| Formula | Symmetry | System | Theory | Remark | Result |
|---|---|---|---|---|---|
| bare diamond(100) with an (2×1) reconstruction of symmetric dimers | - | surface C atom (bonded to 3 C, and to O of the adsorbate; 0.1 Å above the adsorbate-free surface's top heavy atom) beside reacted acetylacetone (enol) (split into C5H7O2 (on C) and H (on C)), coverage 0.99 per nm² | PBEsol ΔSCF on r2SCAN+rVV10 geometries | other products may be lower | C 1s core-level binding energy (CLBE, from the surface's pre-adsorption vacuum level, aligned to one measured peak) 291.88 eV; binding energy offset of the carbon 1s photoemission peak from the substrate's own peak 0.82 eV |
| free-standing (111) slab of cubic (Fm-3m) HfO2 with 5 cation layers | - | with 4 H2O taken up on each face per 44 Å² cell | r2SCAN on r2SCAN+rVV10 geometries | not checked against measurements; the film left that phase as it relaxed, and what it became depends on the search; sensitive to the arrangement of H | unsigned vacuum potential jump ΔV_vac between opposite faces 0.00 eV |
| bare Mo(110) | - | band of the antisymmetric C-H stretch of CH3 bonded to N (2 modes per cell) at the reacting site after the step NMe2* → MeN=CH2* + H* (earlier: NMe2 is adsorbed alone), 1.1 nm² cell | r2SCAN+rVV10 | the product may have lower forms | average length of the stretching bonds 1.095 Å; interatomic force constant along the bond axis, from the Cartesian Hessian 29.1 eV/Å² |
| Cu at the coincidence interface of Rh(111) with two sheets of graphene | - | one solute atom per 0.81 nm², matched at 13:16 surface cells, rotated by 13.9°, graphene strained by -1.6% and -1.6% | rev-vdW-DF2 | the same calculation in r2SCAN missed its lab check; an idealized interface, with no sites tried inside the graphene | Rice-Wang change in cleavage work per impurity atom (negative when embrittling), impurity left on the Rh side of the cleaved interface 0.00 eV |
| β-Si3N4(0001) with 6.0 OH and 6.0 NH per nm² | - | band of the O-H stretch of hydrogen-bonded OH bonded to Si (2 modes per cell) at the reacting site before the step O-H* + SiMe3(NMe2) → O-SiMe3* + HNMe2, 1.5 nm² cell | rev-vdW-DF2 | not checked against measurements | per-cell infrared absorption intensity for light polarized normal to the surface 12 km/mol |
| surface reaction SiHCl3_ad → SiHCl2_ad + Cl_ad on Si-precovered, Si-terminated C54-TiSi2(111) (8.8 Si_ad nm⁻²) | - | 1.36 nm² cell | r2SCAN+rVV10//rev-vdW-DF2 | the same calculation in rev-vdW-DF2 missed its lab check on clean surfaces' barriers; it binds differently on the clean surface | ΔEa,app (covered − clean), with gas-phase reference states 0.18 eV |
| α-Al2O3 | R-3c | Ta on Al's site, charge -3, spin 1/2, about C1 symmetry, nucleus: Al with 3 O at 1.83 to 1.93 Å, 2.54 Å from the atom with the most spin | r2SCAN on HSE06 geometries | this charge is never the stable one; the isotropic part lacks core polarization | ²⁷Al Fermi contact coupling A_iso -27.4 MHz; ²⁷Al anisotropic hyperfine constant b (A∥ = a + 2b) 4.61 MHz |
| non-crystalline In–Ga–Zn oxide with [In]:[Ga]:[Zn] = 1:4:1 | - | O atom (neighbours Ga at 1.79 Å (which has 4 O), Ga at 1.95 Å (5 O), Zn at 1.97 Å (4 O)), defect-free, quenched sample 6 | r2SCAN ΔSCF | not checked against measurements; a learned potential made the glass | O 1s core-level shift (CLS) from the mean O binding energy in the pristine film -0.30 eV |
| intermediate in the aqueous cleavage of the Si-B bond of SiH2(OH)-BH3⁻ (a cluster model of boron-doped silicon) by water (helped by H3PO4) | - | 3 further explicit waters, etchant at 1 mol/L, direct path with no adduct; at this point: with the bond whole | B3LYP-D4/C-PCM | - | Si–B distance to the leaving group 2.219 Å |
| hydroxylated β-Ga2O3(010), with 5.8 terminal OH and 5.8 bridging OH per nm² | - | reaction O-H* + Ga(acac)3 → O-Ga(acac)2* + Hacac (first ligand exchange), 1.37 nm² cell | ωB97M-V//r2SCAN+rVV10 | not checked against measurements; a bond of the adsorbed molecule has already changed; that state lies past the path's highest saddle | E_ads before reaction (negative = bound) -1.47 eV |
| amorphous SiOₓ (x = 1.75) containing one interstitial In atom | - | charge +1, mean over cells | r2SCAN | not checked against measurements; the glass is a bond-switching model | effective migration barrier over 10 Å, measured from the lowest site 1.11 eV |
| non-crystalline Ga-Zn oxide of metal composition Ga:Zn = 1:2 | - | Zn atom (bonded to 5 O at 1.97 to 2.30 Å), defect-free, quenched sample 5 | HSE06 on r2SCAN geometries | such values missed their lab check; a learned potential made the glass | ⁶⁷Zn NQCC (C_Q) -15.6 MHz |
| Ge dangling bond (backed by two O and one Ge) with added Cl near the interface of GeO2 on Ge(001) (model 2) | - | 1.2 Å into the amorphous GeO2 from interface 1 | r2SCAN | one site in one model; the site was built around H, so may be tight; a lower structure may be missing; not checked against measurements | E_bind of Cl (isolated-atom reference, positive = stable against loss of the atom), same charge 0 with and without the atom 3.42 eV; E_bind (isolated Cl atom reference, EF = E_VBM(Ge), > 0 if bound) 3.11 eV; binding energy relative to an isolated Cl atom with the Fermi level at Ge midgap (positive = bound) 3.24 eV; binding energy relative to an isolated Cl atom with the Fermi level at the Ge conduction band minimum (positive = bound) 3.29 eV |
| one HF molecule on suspended monolayer h-BN containing an 16-atom pore of four rings fused as in pyrene, edged by 10 atoms each terminated with one H | - | the relaxed defect's two sides differ, and one is called the upper, in its physisorption well on the upper side on the way in | r2SCAN+rVV10 | - | r(F-H) of the molecule 0.936 Å; greatest distance by which a membrane atom is displaced 0.28 Å; total spin moment Ms 0.00 μB |
| interstitial F in the Pd(111) subsurface | - | the most weakly bound atom of an adsorbed layer of 10.1 F atoms/nm² (6 per cell), with the others left on the surface, most stable site 2.15 to 4.3 Å deep | rev-vdW-DF2 | metastable, as a structure with a displaced host atom lies over 1 eV lower | vertical offset of F above the highest atoms of the clean substrate -3.02 Å; nearest-neighbor F–Pd distance 2.03 Å; distance from F to its nearest F neighbor in the adlayer 5.63 Å; net charge on fluorine (Bader partitioning) -0.64 e |
| carbon-doped InSb (F-43m) with a dopant concentration of 2.3×10²⁰ atoms/cm³ (1.56% of the antimony replaced) | - | periodic array of neutral dopants, at the undoped r2SCAN+rVV10 lattice, no spin-orbit coupling | r2SCAN | not checked against measurements; the doped cell's gap is inverted | depth of the Fermi level below the VBM 0.120 eV; CBM position above EF 0.104 eV |